At the DFT (PBEsol) level, an individual Au adatom at the Pd(111) B-step with triangular microfacets (remark: the program warned about an electronic state) shows a nearest-neighbour distance to Pd at the foot of the step of 2.66 angstrom, a Bader atomic charge at the step foot of -0.14 e and an absolute value of the Hirshfeld magnetic moment at the step's foot of 0.00 μB.